## half-Heusler PdScSb [F-43m], biaxially strained by +1% in the (001) plane
r2SCAN meta-GGA results
mean atomic volume: 21.5 Å^3/atom

## TlYTe2 [R-3m]
GGA-PBEsol results
remark: doubtful
one-third of the trace of the high-frequency dielectric tensor: 10.72
long-wavelength index of refraction (isotropic average): 3.274